DFT results

formula	symmetry	theory	result
Co5Ga2As	No. 55	r²SCAN	electrons per atom (filled shells, Co 3d) 7.9; band centre from the Fermi level (filled shells, Co 3d) -2.04 eV; electrons per atom (filled shells, Ga 4s) 1.2; band centre from the Fermi level (filled shells, Ga 4s) -7.71 eV; electrons per atom (filled shells, Ga 4p) 2.5; band centre from the Fermi level (filled shells, Ga 4p) -4.31 eV
C10H15Cl2N3Zn	No. 2	r2SCAN+rVV10	electrons per atom (filled shells, C 2p) 2.8; band centre from the valence band top (filled shells, C 2p) -5.24 eV; electrons per atom (filled shells, Cl 3p) 5.7; band centre from the valence band top (filled shells, Cl 3p) -1.26 eV
SrCaCu2F8	No. 82	r2SCAN+U	electrons per atom (filled shells, Cu 3d) 9.1; band centre from the valence band top (filled shells, Cu 3d) -2.28 eV; electrons per atom (filled shells, F 2p) 5.8; band centre from the valence band top (filled shells, F 2p) -1.92 eV
LaNi4P3	No. 123	r²SCAN	electrons per atom (filled shells, La 5d) 2.2; band centre from the Fermi level (filled shells, La 5d) -3.19 eV; electrons per atom (filled shells, La 4f) 0.2; band centre from the Fermi level (filled shells, La 4f) -1.94 eV; electrons per atom (filled shells, Ni 3d) 8.8; band centre from the Fermi level (filled shells, Ni 3d) -2.50 eV
Y2AgIn	No. 225	r²SCAN	electrons per atom (filled shells, Y 4d) 2.0; band centre from the Fermi level (filled shells, Y 4d) -2.02 eV; electrons per atom (filled shells, Ag 4d) 9.8; band centre from the Fermi level (filled shells, Ag 4d) -5.10 eV; electrons per atom (filled shells, In 5s) 1.2; band centre from the Fermi level (filled shells, In 5s) -5.90 eV
BaPt4B	P6/mmm	r²SCAN	electrons per atom (filled shells, Ba 5p) 6.0; band centre from the Fermi level (filled shells, Ba 5p) -12.87 eV; electrons per atom (filled shells, Pt 5d) 9.0; band centre from the Fermi level (filled shells, Pt 5d) -3.08 eV; electrons per atom (filled shells, B 2p) 2.6; band centre from the Fermi level (filled shells, B 2p) -5.01 eV
CaCdAsH	R-3m	r²SCAN	electrons per atom (filled shells, H 1s) 1.6; band centre from the valence band top (filled shells, H 1s) -3.92 eV
Tl2ZrF6	No. 136	r²SCAN	electrons per atom (filled shells, F 2p) 5.6; band centre from the valence band top (filled shells, F 2p) -2.79 eV